- NbMoAs4 [Cm], +1.2% uniaxial strain along [010]: PET-MAD-S 1.6 (machine-learned potential) atomic volume 17.9 A^3/atom
- SnGeO4 [Cmmm], +1% biaxial strain in the (001) plane: PBEsol+D3(BJ) atomic volume 11.1 A^3/atom
- orthorhombic TiHfSr2O6 [Amm2], -1.6% equibiaxial strain in (010): GGA-PBEsol directional harmonic mean hole mass ⟨1/mh*⟩⁻¹ 1.226 m0, mean in-plane stress (negative in compression) -5.447 GPa
- cubic HfSrO3: PET-OMAD-S (machine-learned potential) G_VRH 99.21 GPa, VRH-averaged elastic modulus E 248.8 GPa, elastic constant C11 355.1 GPa, elastic constant C12 74.98 GPa, elastic constant C44 78.53 GPa, polycrystalline Poisson's ratio ν (Hill average) 0.254; vs experiment: HfSrO3 (orthorhombic perovskite, Pnma): shear modulus 87.9 GPa (ceramic, 298 K, 91% dense, ultrasonic pulse-echo); HfSrO3 (perovskite, Pnma): Young's modulus 194 GPa
- Re3Fe3Pt2 [Amm2], -4.5% uniaxial strain along [001], other dimensions held: GGA-PBEsol mean NN distance 2.491 Å, shortest Pt–neighbor distance in the first coordination shell 2.521 Å, largest Pt–ligand distance in the first coordination shell 2.701 Å
- monoclinic NiPtTi2Si4 [Pm], (010) in-plane biaxial strain of +1%, no out-of-plane cell relaxation: GGA-PBE calculated band gap Eg 0.00 eV
- rhombohedral TiZr4N5 [R-3m], +0.5% equibiaxial strain in (0001): GGA-PBEsol electronic DOS in a window of about ±0.2 eV centered on the Fermi energy 0.348 states/eV per atom, strain energy 0.794 meV/atom, mean in-plane stress (negative in compression) 2.386 GPa
- tetragonal SnTiBa2O6 [P4/mmm], at a pressure of 16 GPa: CHGNet 0.3.0+D3(BJ) (machine-learned potential) atomic volume 12.5 A^3/atom
- SrPbSn2Se6 [P4/mmm]: GGA-PBE electronic DOS in a window of about ±0.2 eV centered on the Fermi energy 0.421 states/eV per atom
- trigonal AlGaNSb [P3m1]: GGA-PBEsol atomic volume 17.9 A^3/atom
- trigonal MoWS3Se [P3m1], -4.5% equibiaxial strain in (0001): HSE06@PBE calculated band gap Eg 1.36 eV
- hexagonal CoSb6Te2 [P-62m]: PET-OMat-S (machine-learned potential) (remark: without LO-TO splitting) top zone-centre optical mode 138 1/cm
- Zn4SiGe3N8 [P1]: PBE0@PBE calculated minimum direct energy gap 4.136 eV
- Pb2ZrTiO6 [Pmm2], +1% biaxial strain in the (100) plane, other dimensions held: GGA-PBEsol mean NN distance 2.035 Å, shortest O–neighbor distance in the first coordination shell 1.757 Å, largest O–ligand distance in the first coordination shell 2.121 Å
- Ag4AlVO6 [F222]: GGA-PBE atomic volume 12.4 A^3/atom
- 2H-InCuO2 [P6_3/mmc]: GGA-PBE lowest optical-branch frequency at the BZ center (negative for an imaginary mode) 35.08 1/cm
- trigonal AlGaN2 [P3m1]: HSE06@PBE calculated band gap Eg 3.88 eV
- tetragonal PVO3 [P4mm], at a pressure of 5 GPa: GGA-PBEsol near-EF spin polarization 44.48 %
- hexagonal CuIn3S3Te2 [P-62m]: GGA-PBEsol lowest optical-branch frequency at the BZ center (negative for an imaginary mode) -84.24 1/cm
- cubic Ti4CN3 [Pm-3m], at a pressure of 7.5 GPa: PET-MAD-S 1.6 (machine-learned potential) lowest optical-branch frequency at the BZ center (negative for an imaginary mode) 221.2 1/cm
- trigonal CdMgSSe [P3m1]: GGA-PBE E_f -0.98 eV atom⁻¹
- rhombohedral Zn2AuPd4Sc [R-3m]: SevenNet-l3i5 (machine-learned potential) E_f -0.61 eV atom⁻¹
- rhombohedral IrFeSr3O6 [R-3c]: GGA-PBEsol (remark: doubtful: the gap is so narrow that the bands may be inverted) directional harmonic mean hole mass ⟨1/mh*⟩⁻¹ 1.825 m0
- cubic HfCu3NaSe4 [P-43m]: MACE-MPA-0 (machine-learned potential) E_f -0.71 eV atom⁻¹
- monoclinic Pt2CoRh [C2/m]: SevenNet-l3i5 (machine-learned potential) atomic volume 14.5 A^3/atom
- InGaAlSb3 [Imm2], +1% biaxial strain in the (100) plane: GGA-PBEsol atomic volume 31.1 A^3/atom
- TiSiO4 [F-43m]: SevenNet-0+D3(BJ) (machine-learned potential) E_f -2.90 eV atom⁻¹
- rhombohedral TiMg2SiO6 [R3], -0.8% equibiaxial strain in (10-10): PET-MAD-S 1.6 (machine-learned potential) strain energy 1.299 meV/atom, mean in-plane stress (negative in compression) -2.876 GPa
- cubic Hf2LaNaO6 [Fm-3m]: rSCAN atomic volume 13.5 A^3/atom
- monoclinic SnSi3O8 [P2/m], +0.75% uniaxial strain parallel to [001]: r2SCAN meta-GGA directional harmonic mean hole mass ⟨1/mh*⟩⁻¹ 1.359 m0, strain energy 0.380 meV/atom, axial stress under uniaxial loading (tensile positive) 2.115 GPa
- PdNiSi2 [Pmc21]: GGA-PBE electronic DOS in a window of about ±0.2 eV centered on the Fermi energy 0.260 states/eV per atom
- beta-Ge3N4, +0.75% equibiaxial strain in (0001): GGA-PBE (remark: doubtful: it includes the strain energy of another functional's geometry) strain energy -5.413 meV/atom